DFT results

DD-r²SCAN + one-dimensional multiphonon theory with HSE06 coupling predicts that interstitial F in monoclinic HfO2 in P21/c (net spin 2 μB at charge +1 and 1 μB at charge 0, in a metastable form at charge +1) (remark: the same atoms are lower as another defect; the host also self-traps holes; from an extrapolated curve; near or past the s-wave limit, so it only shows fast capture; such values missed their lab check badly, and real capture can be far faster) has a direct MPE hole capture cross section at 300 K (initial charge 0) of 3.8e-14 cm².

HISS + one-dimensional multiphonon theory with HSE06 coupling gives zinc incorporated on the silicon sublattice in disilicon dinitride oxide in Cmc2_1, #36 (total magnetic moment 3 μB for q = +1 and 2 μB for q = 0, metastable configuration at q = 0) (remark: the spin is unsure; near or past the s-wave limit, so it only shows fast capture; such values missed their lab check badly, and real capture can be far faster) a direct MPE hole capture cross section at 300 K (initial charge 0) of 3.2e-14 cm².

HSE06 + one-dimensional multiphonon theory gives technetium incorporated on the gallium sublattice in cubic gallium(III) phosphide (total magnetic moment 1 μB for q = +1 and 0 μB for q = 0) (remark: other routes probably dominate; such values missed their lab check badly, and real capture can be far faster) a direct MPE hole capture cross section at 300 K (initial charge 0) of 2.5e-18 cm², a direct MPE hole capture cross section at 150 K (initial charge 0) of 1.9e-18 cm², a direct MPE hole capture cross section at 450 K (initial charge 0) of 3e-18 cm², a hole capture coefficient Cp at 300 K by direct multiphonon capture, initial charge state 0 of 3.6e-11 cm³/s and an Ea of the hole-capture cross-section σp(T) around 300 K (initial charge state q = 0) of 0.01 eV.

r²SCAN + one-dimensional multiphonon theory with HSE06 coupling gives a vacancy of P in zinc-blende InP in F-43m (net spin 0 μB at charge +3 and 1 μB at charge +2) (remark: one charge is never the lowest (negative U); other routes probably dominate; such values missed their lab check badly, and real capture can be far faster) a direct MPE hole capture cross section at 300 K (initial charge +2) of 1.1e-20 cm².

HSE06 + one-dimensional multiphonon theory predicts that Au on Si's site next to Te on Si's site in diamond cubic Si in Fd-3m (net spin 2 μB at charge +1 and 1 μB at charge 0) (remark: the spin is unsure; from an extrapolated curve; other routes probably dominate; such values missed their lab check badly, and real capture can be far faster) has a σn (direct multiphonon, 300 K, q = +1) of 3.5e-22 cm², a σn (direct multiphonon, 450 K, q = +1) of 1.9e-20 cm², an electron capture coefficient Cn at 300 K by direct multiphonon capture, initial charge state +1 of 7.2e-15 cm³/s and an apparent activation energy for thermally activated electron capture, from σn(T) near 300 K, capture at charge +1 of 0.28 eV.

r²SCAN + one-dimensional multiphonon theory with HSE06 coupling gives rhenium incorporated on the silicon sublattice in β-silicon nitride (total magnetic moment 0 μB for q = -1 and 1 μB for q = -2, metastable configuration at q = -2) (remark: one charge is never the lowest (negative U); the carrier changes its orbital on the way; from an extrapolated curve; such values missed their lab check badly, and real capture can be far faster) a σn (direct multiphonon, 300 K, q = -1) of 2.4e-17 cm².

HSE06 + one-dimensional multiphonon theory gives O on C's site next to a vacancy of Si in 4H-SiC in P63mc (on the hexagonal site of C and the quasi-cubic site of Si, net spin 1 μB at charge +1 and 2 μB at charge 0) (remark: may be a broken-symmetry spin state; other routes probably dominate; such values missed their lab check badly, and real capture can be far faster) a direct MPE hole capture cross section at 300 K (initial charge 0) of 1.2e-19 cm², a direct MPE hole capture cross section at 150 K (initial charge 0) of 1.1e-19 cm², a direct MPE hole capture cross section at 450 K (initial charge 0) of 1.9e-19 cm², a hole capture coefficient Cp at 300 K by direct multiphonon capture, initial charge state 0 of 1.1e-12 cm³/s and an Ea of the hole-capture cross-section σp(T) around 300 K (initial charge state q = 0) of 0.02 eV.

HSE06 + one-dimensional multiphonon theory gives iridium incorporated on the silicon sublattice in α-quartz silicon dioxide (total magnetic moment 2 μB for q = -1 and 1 μB for q = -2) (remark: from an extrapolated curve; the repulsion is overstated; such values missed their lab check badly, and real capture can be far faster) a σn (direct multiphonon, 300 K, q = -1) of 1.5e-20 cm², a σn (direct multiphonon, 150 K, q = -1) of 6.8e-22 cm², a σn (direct multiphonon, 450 K, q = -1) of 6e-20 cm², an electron capture coefficient Cn at 300 K by direct multiphonon capture, initial charge state -1 of 2.5e-13 cm³/s and an apparent activation energy for thermally activated electron capture, from σn(T) near 300 K, capture at charge -1 of 0.10 eV.

HSE06 + one-dimensional multiphonon theory gives nitrogen incorporated on the oxygen sublattice in wurtzite zinc(II) oxide in P6_3mc, #186 (total magnetic moment 2 μB for q = +1 and 1 μB for q = 0) (remark: one charge is never the lowest (negative U); near or past the s-wave limit, so it only shows fast capture; such values missed their lab check badly, and real capture can be far faster) a direct MPE hole capture cross section at 300 K (initial charge 0) of 2.4e-14 cm², a direct MPE hole capture cross section at 150 K (initial charge 0) of 3.2e-14 cm², a direct MPE hole capture cross section at 450 K (initial charge 0) of 2e-14 cm², a hole capture coefficient Cp at 300 K by direct multiphonon capture, initial charge state 0 of 2.1e-07 cm³/s and an Ea of the hole-capture cross-section σp(T) around 300 K (initial charge state q = 0) of -0.01 eV.

HISS + one-dimensional multiphonon theory with HSE06 coupling predicts that a pair made of silicon incorporated on the gallium sublattice and an oxygen vacancy in IGZO in P2/m, #10 (ordered cation arrangement, at the O site with 2 Ga and 2 Zn nearest neighbours, mean distance 1.99 Å, net magnetization 1 μB in charge state +2 and 0 μB in charge state +1, metastable structure in charge state +2) (remark: one charge is never the lowest (negative U); the pair isn't bound at some charges; near or past the s-wave limit, so it only shows fast capture; such values missed their lab check badly, and real capture can be far faster) has a σn (direct multiphonon, 300 K, q = +2) of 3.1e-12 cm².

HISS + one-dimensional multiphonon theory with HSE06 coupling gives tungsten incorporated on the gallium sublattice in wurtzite gallium(III) nitride (total magnetic moment 1 μB for q = +2 and 2 μB for q = +1) (remark: other routes probably dominate; such values missed their lab check badly, and real capture can be far faster) a σn (direct multiphonon, 300 K, q = +2) of 4.5e-19 cm².

HISS + one-dimensional multiphonon theory with HSE06 coupling gives a vacancy of N in wurtzite AlN in P63mc (net spin 0 μB at charge -1 and 1 μB at charge -2) (remark: the spin is unsure; a lower electronic state was found; the carrier changes its orbital on the way; from an extrapolated curve; depends on where the coupling is taken; such values missed their lab check badly, and real capture can be far faster) a σn (direct multiphonon, 300 K, q = -1) of 2.2e-19 cm².

r²SCAN + one-dimensional multiphonon theory with HSE06 coupling predicts that interstitial carbon in diamond-cubic germanium in Fd-3m, #227 (total magnetic moment 1 μB for q = +1 and 0 μB for q = 0) (remark: the spin is unsure; such values missed their lab check badly, and real capture can be far faster) has a direct MPE hole capture cross section at 300 K (initial charge 0) of 3.4e-15 cm².

DD-r²SCAN + one-dimensional multiphonon theory with HSE06 coupling gives phosphorus incorporated on the oxygen sublattice in alpha-aluminum oxide (total magnetic moment 0 μB for q = +3 and 1 μB for q = +2, metastable configuration at q = +2) (remark: it has rearranged away from the named sites; one charge is never the lowest (negative U); one vibration describes it poorly; from an extrapolated curve; other routes probably dominate; depends on where the coupling is taken; such values missed their lab check badly, and real capture can be far faster) a σn (direct multiphonon, 300 K, q = +3) of 1.9e-23 cm².

DD-r²SCAN + one-dimensional multiphonon theory with HSE06 coupling predicts that Pt on Hf's site in HfZrO4 in Pc (net spin 1 μB at charge -1 and 0 μB at charge -2, in a metastable form at charge -2) (remark: one vibration describes it poorly; such values missed their lab check badly, and real capture can be far faster) has a σn (direct multiphonon, 300 K, q = -1) of 1.3e-20 cm².

HISS + one-dimensional multiphonon theory with HSE06 coupling gives nickel incorporated on the gallium sublattice in beta-gallium(III) oxide (Ga sublattice position coordinated by 6 O atoms, mean separation 2.00 Å, total spin magnetization 0 μB (charge state +1), 1 μB (charge state 0)) (remark: the host also self-traps holes; such values missed their lab check badly, and real capture can be far faster) a direct MPE hole capture cross section at 300 K (initial charge 0) of 1.3e-15 cm².